crystal	symmetry	functional	result
LaPt3Al6	P21/m	r²SCAN	⟨q_Bader⟩(La) 1.47 e; ⟨q_Bader⟩(Pt) -3.82 e; ⟨q_Bader⟩(Al) 1.66 e
AgCl6IV	P1	r²SCAN+rVV10	⟨q_Bader⟩(Ag) 0.59 e; ⟨q_Bader⟩(V) 1.85 e; ⟨q_Bader⟩(I) 0.44 e; ⟨q_Bader⟩(Cl) -0.48 e
Pd12SbSn3	P4/mmm	r²SCAN	⟨q_Bader⟩(Pd) -0.27 e; ⟨q_Bader⟩(Sn) 0.86 e; ⟨q_Bader⟩(Sb) 0.65 e
CeO6SbV	P-31c	r²SCAN+U	⟨q_Bader⟩(Ce) 2.48 e; ⟨q_Bader⟩(V) 2.04 e; ⟨q_Bader⟩(Sb) 3.05 e; ⟨q_Bader⟩(O) -1.26 e
Ba3O6V	Cmc21	r²SCAN	⟨q_Bader⟩(Ba) 1.60 e; ⟨q_Bader⟩(V) 2.21 e; ⟨q_Bader⟩(O) -1.17 e
I7TeY3	P3m1	r²SCAN+rVV10	⟨q_Bader⟩(Y) 1.94 e; ⟨q_Bader⟩(Te) -1.12 e; ⟨q_Bader⟩(I) -0.67 e
C8H8CuN4NaO2Se4	P21/c	r²SCAN+rVV10	⟨q_Bader⟩(Na) 0.90 e; ⟨q_Bader⟩(Cu) 0.51 e; ⟨q_Bader⟩(C) 0.47 e; ⟨q_Bader⟩(O) -1.25 e; ⟨q_Bader⟩(N) -1.30 e; ⟨q_Bader⟩(H) 0.34 e
C13H15N3S	Cc	r²SCAN+rVV10	⟨q_Bader⟩(C) 0.06 e; ⟨q_Bader⟩(H) 0.05 e; ⟨q_Bader⟩(N) -0.54 e; ⟨q_Bader⟩(S) 0.06 e
CrMgO7P2	P21/c	r²SCAN+U	⟨q_Bader⟩(Mg) 1.78 e; ⟨q_Bader⟩(Cr) 1.56 e; ⟨q_Bader⟩(P) 3.90 e; ⟨q_Bader⟩(O) -1.59 e
CoGaIO6	P-31c	r²SCAN	⟨q_Bader⟩(Co) 1.50 e; ⟨q_Bader⟩(Ga) 2.02 e; ⟨q_Bader⟩(I) 3.59 e; ⟨q_Bader⟩(O) -1.19 e
AgCeNaS3	P21/m	r²SCAN	⟨q_Bader⟩(Na) 0.87 e; ⟨q_Bader⟩(Ag) 0.41 e; ⟨q_Bader⟩(Ce) 1.95 e; ⟨q_Bader⟩(S) -1.07 e
wurtz-stannite Ag2CdGeS4	-	r²SCAN	⟨q_Bader⟩(Ag) 0.44 e; ⟨q_Bader⟩(Cd) 0.96 e; ⟨q_Bader⟩(Ge) 1.43 e; ⟨q_Bader⟩(S) -0.82 e
AgBi2F11	Ibam	r²SCAN	⟨q_Bader⟩(Ag) 1.16 e; ⟨q_Bader⟩(Bi) 2.94 e; ⟨q_Bader⟩(F) -0.64 e
Hf2ZrRh4Si4	Immm	r²SCAN	⟨q_Bader⟩(Hf) 1.71 e; ⟨q_Bader⟩(Zr) 1.67 e; ⟨q_Bader⟩(Rh) -1.12 e; ⟨q_Bader⟩(Si) -0.15 e
Nb2RhTi5	Fmm2	r²SCAN	⟨q_Bader⟩(Ti) 0.80 e; ⟨q_Bader⟩(Nb) -0.92 e; ⟨q_Bader⟩(Rh) -2.18 e
Cs8Ga11	R-3c	r²SCAN	⟨q_Bader⟩(Cs) 0.65 e; ⟨q_Bader⟩(Ga) -0.45 e
As3Cs6Tl	P21/m	r²SCAN+rVV10	⟨q_Bader⟩(Cs) 0.67 e; ⟨q_Bader⟩(Tl) 0.09 e; ⟨q_Bader⟩(As) -1.37 e
AgAuTi4	P4/mmm	r²SCAN	⟨q_Bader⟩(Ag) -1.04 e; ⟨q_Bader⟩(Au) -1.32 e
YFeF5	C2/c	r²SCAN+U	⟨q_Bader⟩(Y) 2.42 e; ⟨q_Bader⟩(Fe) 1.62 e; ⟨q_Bader⟩(F) -0.81 e
vanadium tetraphosphide	C2/c	r²SCAN	⟨q_Bader⟩(V) 1.19 e; ⟨q_Bader⟩(P) -0.30 e
PtSe4Ti	P2/m	r²SCAN+rVV10	⟨q_Bader⟩(Pt) 0.17 e; ⟨q_Bader⟩(Ti) 1.75 e; ⟨q_Bader⟩(Se) -0.48 e
H6IrKSr	F-43m	r²SCAN	⟨q_Bader⟩(K) 0.79 e; ⟨q_Bader⟩(Sr) 1.58 e; ⟨q_Bader⟩(Ir) 0.03 e; ⟨q_Bader⟩(H) -0.40 e
double perovskite CdO6Sr2Te	-	r²SCAN	⟨q_Bader⟩(Sr) 1.64 e; ⟨q_Bader⟩(Cd) 1.36 e; ⟨q_Bader⟩(Te) 3.40 e; ⟨q_Bader⟩(O) -1.34 e
Na2Mn(PO4)F	P21/c	r²SCAN+U	⟨q_Bader⟩(Na) 0.89 e; ⟨q_Bader⟩(Mn) 1.60 e; ⟨q_Bader⟩(P) 3.87 e; ⟨q_Bader⟩(O) -1.60 e; ⟨q_Bader⟩(F) -0.86 e
CaZn2Ga2	I4/mmm	r²SCAN	⟨q_Bader⟩(Ca) 1.39 e; ⟨q_Bader⟩(Zn) -0.44 e; ⟨q_Bader⟩(Ga) -0.26 e
Rb2RhF6	P-3m1	r²SCAN	⟨q_Bader⟩(Rb) 0.93 e; ⟨q_Bader⟩(Rh) 2.00 e; ⟨q_Bader⟩(F) -0.64 e
BiIrY	P-62m	r²SCAN	⟨q_Bader⟩(Y) 1.73 e; ⟨q_Bader⟩(Ir) -1.60 e; ⟨q_Bader⟩(Bi) -0.13 e
GaSi3Sr2	Pmm2	r²SCAN	⟨q_Bader⟩(Sr) 1.32 e; ⟨q_Bader⟩(Ga) -0.45 e; ⟨q_Bader⟩(Si) -0.73 e
Ag2Al7LaY2	R-3m	r²SCAN	⟨q_Bader⟩(La) 1.41 e; ⟨q_Bader⟩(Y) 1.42 e; ⟨q_Bader⟩(Ag) -1.30 e; ⟨q_Bader⟩(Al) -0.24 e
F9GaLi2Rb3	P-3m1	r²SCAN	⟨q_Bader⟩(Rb) 0.90 e; ⟨q_Bader⟩(Li) 0.93 e; ⟨q_Bader⟩(Ga) 2.18 e; ⟨q_Bader⟩(F) -0.75 e
BaNd2O7Sc2	P42/mnm	r²SCAN	⟨q_Bader⟩(Ba) 1.54 e; ⟨q_Bader⟩(Nd) 2.16 e; ⟨q_Bader⟩(Sc) 2.06 e; ⟨q_Bader⟩(O) -1.43 e
CaO5Ti2	C2	r²SCAN	⟨q_Bader⟩(Ca) 1.66 e; ⟨q_Bader⟩(Ti) 2.31 e; ⟨q_Bader⟩(O) -1.26 e